## melilite-type strontium magnesium disilicate
r²SCAN shifted to the HSE06 gap results
refractive index n (λ → ∞): 1.63
high-frequency dielectric constant: 2.65
index of refraction at 589 nm: 1.64
Δn(λ → ∞): 0.012
589 nm birefringence: 0.013
Abbe number: 67

## Na2TbPuTe4 (P2/m)
r²SCAN+rVV10 shifted to the HSE06 gap results
refractive index n (λ → ∞): 2.58
high-frequency dielectric constant: 6.68
index of refraction at 589 nm: 2.82
Δn(λ → ∞): 0.221
589 nm birefringence: 0.355
direct absorption onset at α = 1 μm⁻¹: 1.82 eV

## monoclinic GaAg$_2$KF$_6$ (No. 14)
r²SCAN shifted to the HSE06 gap results
refractive index n (λ → ∞): 1.54
high-frequency dielectric constant: 2.39
index of refraction at 589 nm: 1.56
Δn(λ → ∞): 0.006
589 nm birefringence: 0.007
Abbe number: 62

## AgCuCr2O4 (P-6m2)
r²SCAN+U shifted to the HSE06 gap results
refractive index n (λ → ∞): 2.43
high-frequency dielectric constant: 5.91
index of refraction at 589 nm: 2.58
Δn(λ → ∞): 0.141
589 nm birefringence: 0.173
Abbe number: 12

## tetragonal Rb$_2$GeBr$_4$ (No. 139)
r²SCAN+rVV10 shifted to the HSE06 gap results
refractive index n (λ → ∞): 2.20
high-frequency dielectric constant: 4.86
index of refraction at 589 nm: 2.26
Δn(λ → ∞): 0.386
589 nm birefringence: 0.376
direct absorption onset at α = 1 μm⁻¹: 1.55 eV

## monoclinic ScAcTl$_2$Te$_4$ (No. 10)
r²SCAN+rVV10 shifted to the HSE06 gap results
refractive index n (λ → ∞): 3.03
high-frequency dielectric constant: 9.17
index of refraction at 589 nm: 3.70
Δn(λ → ∞): 0.081
589 nm birefringence: 0.173
direct absorption onset at α = 1 μm⁻¹: 1.86 eV

## triclinic Ag$_2$BaTe$_2$Se$_6$ (No. 2)
r²SCAN+rVV10 shifted to the HSE06 gap results
refractive index n (λ → ∞): 4.04
high-frequency dielectric constant: 16.3
index of refraction at 589 nm: 4.79
Δn(λ → ∞): 0.917
589 nm birefringence: 0.533
direct absorption onset at α = 1 μm⁻¹: 1.51 eV

## ErCoO3 (Pnma)
r²SCAN+U shifted to the HSE06 gap results
refractive index n (λ → ∞): 2.33
high-frequency dielectric constant: 5.44
index of refraction at 589 nm: 2.45
Δn(λ → ∞): 0.050
589 nm birefringence: 0.062
Abbe number: 13